Y8GeAs4S3 [R-3m], Al substituting for As (site 2 of 2), 1 in 8
functional: HSE
substitution energy: 3.9 eV

CoZr$_{3}$Si$_{3}$ [C2/m, monoclinic], tantalum substitutional on zirconium (7-fold site), sublattice concentration 1/18
functional: HSE
substitution energy: 1.1 eV

cinnabar-type mercuric oxide, selenium substitutional on oxygen, sublattice concentration 1/12
functional: r²SCAN+D3(BJ)
substitution energy: 1.0 eV

Pt$_{2}$SrSi [P3$_{2}$12, trigonal], lanthanum substitutional on strontium, sublattice concentration 1/9
functional: DFT-LDA
remark: doubtful: it includes the strain energy of another functional's geometry
substitution energy: -0.5 eV

Li$_{2}$KSbSe$_{4}$ [I$\bar{4}$2m, tetragonal], bromine substitutional on selenium, sublattice concentration 1/16
functional: MS1
remark: doubtful: it includes the strain energy of another functional's geometry
substitution energy: -0.2 eV

Mg5Ni [P-62m], Ca substituting for Mg (next to 10 Mg and 2 Ni), 1 in 30
functional: r²SCAN
substitution energy: 0.6 eV

τ-manganese aluminum, iron substitutional on manganese, sublattice concentration 1/16
functional: GGA-PBEsol
remark: doubtful: it relaxed to a cell whose proportions differ from the given one's by over 8%
substitution energy: -0.1 eV

ZnPd$_{4}$Y$_{2}$Si$_{3}$ [P$\bar{4}$m2, tetragonal], cadmium substitutional on zinc, sublattice concentration 1/4
functional: PET-OMAD-S (machine-learned potential)
substitution energy: 0.8 eV

GeS2 [Fdd2], Te substituting for Ge (site 2 of 2), 1 in 12
functional: HSE
substitution energy: 2.2 eV

A15 PtNb$_{3}$, silicon substitutional on platinum, sublattice concentration 1/8
functional: r²SCAN+SOC
substitution energy: -0.3 eV

ZnMg$_{5}$O$_{6}$ [R32, rhombohedral], cadmium substitutional on zinc, sublattice concentration 1/4
functional: MACE-MPA-0 (machine-learned potential)
substitution energy: 1.2 eV

Cu$_{4}$PtMg [F$\bar{4}$3m, cubic], indium substitutional on magnesium, sublattice concentration 1/4
functional: r²SCAN
remark: doubtful
substitution energy: 0.7 eV

tantalum tetratelluride [C2/c, monoclinic], rhenium substitutional on tantalum, sublattice concentration 1/6
functional: TM
remark: doubtful: it includes the strain energy of another functional's geometry
substitution energy: 2.1 eV

Sc5AlN6 [P-3m1], Cd substituting for Sc (site 3 of 3), 1 in 20
functional: r²SCAN+D3(BJ)
substitution energy: 6.9 eV

InLa$_{3}$O$_{6}$ [Cmc2$_{1}$, orthorhombic], cadmium substitutional on indium, sublattice concentration 1/4
functional: r²SCAN
substitution energy: 2.8 eV

Ca2SnO4 [Pbam], Y substituting for Ca, 1 in 8
functional: HSE
remark: doubtful: it includes the strain energy of another functional's geometry
substitution energy: 0.1 eV

CrSc$_{2}$C$_{2}$ [C2/m, monoclinic], titanium substitutional on scandium (4-fold site), sublattice concentration 1/12
functional: GGA-PBEsol
substitution energy: -0.2 eV

cubic antiperovskite Ca3GeO [Pm-3m], Sc substituting for Ca, 1 in 24
functional: PET-OMat-S+D3(BJ) (machine-learned potential)
remark: doubtful: the cell's symmetry or starting geometry may have kept it from a lower structure
substitution energy: 0.5 eV

Al$_{3}$CuAg [P$\bar{3}$m1, trigonal], indium substitutional on silver, sublattice concentration 1/8
functional: r²SCAN+SOC
remark: doubtful: it includes the strain energy of another functional's geometry
substitution energy: 1.7 eV

Mo$_{2}$Ag$_{6}$O$_{7}$F$_{3}$Cl [P3m1, trigonal], hydrogen substitutional on oxygen (site 2 of 3), sublattice concentration 1/14
functional: DFT-LDA
remark: doubtful: it includes the strain energy of another functional's geometry
substitution energy: 3.2 eV

tetragonal AlPt$_{3}$ [P4/mbm, tetragonal], tin substitutional on platinum (site 3 of 3), sublattice concentration 1/24
functional: HSE
remark: doubtful: a label or description may not fit the structure that was computed
substitution energy: -0.6 eV

Heusler TiPd2Al [Fm-3m], Sc substituting for Ti, 1 in 8
functional: HSE
substitution energy: -1.1 eV

NiBa$_{2}$P [R3m, rhombohedral], lanthanum substitutional on barium (site 2 of 2), sublattice concentration 1/14
functional: HSE
substitution energy: -0.5 eV

Mo5B2P [Fmmm], Ga substituting for B, 1 in 8
functional: r²SCAN
substitution energy: 2.4 eV